amorphous Ga-Zn oxide (Ga:Zn = 1:1), O atom (bonded to 1 Ga and 3 Zn; 2.84 Å from the defect) at interstitial H (charge -1; as a hydroxyl; nearest metals Zn at 2.4 Å, Zn at 2.5 Å, Ga at 2.6 Å, Ga at 2.7 Å and Zn at 2.7 Å)
functional: LAK on r2SCAN geometries
remark: such values missed their lab check; a learned potential made the glass; metals trap two of the electrons; includes a lasting rearrangement of the glass
quadrupole coupling C_Q of ¹⁷O: -2.31 MHz

Mo atom inserted into amorphous Y₂O₃, in charge state +2, E_F = (E_VBM + E_CBM)/2, averaged over the most favourable site per cell
functional: DD-PBE0 on r2SCAN geometries
remark: not checked against measurements; a learned potential made the glass; an electronic state is unsure; the glass settled further in some cells
solution energy (against a free Mo atom): -4.34 eV

Sb₂Te₃ in R3̄m, tetradymite structure, uniaxial tensile stress along [21̄1̄0]
functional: optB88-vdW
remark: not checked against measurements; in r2SCAN+rVV10 an instability sets in before the peak
engineering tensile strain at the peak stress: 22.5 %

bare Au(111) facet, reaction SiH4 → SiH3* + H* (dissociative adsorption), surface cell area 1.16 nm²
functional: transition-state theory on RPBE//r2SCAN+rVV10
remark: r2SCAN+rVV10 missed its lab check on barriers
log10 of the rate of crossing the barrier in s⁻¹ (from the gas at 1 Torr, per free site, 100 °C): -10.9
log10 of the rate of crossing the barrier in s⁻¹ (from the gas at 1 Torr, per free site, 200 °C): -7.9
log10 of the rate of crossing the barrier in s⁻¹ (from the gas at 1 Torr, per free site, 300 °C): -6.0
log10 of the rate of crossing the barrier in s⁻¹ (from the gas at 1 Torr, per free site, 400 °C): -4.6